## BaPd2Ga (space group R-3m, No. 166), -1.5% biaxial strain parallel to (0001), zero out-of-plane strain
r2SCAN meta-GGA results
density of states within about 0.2 eV of the Fermi level: 0.448 states/eV per atom
mean Fermi velocity: 5.327 10⁵ m/s
energy relative to the unstrained cell: 5.916 meV/atom
mean in-plane stress, positive in tension: -2.532 GPa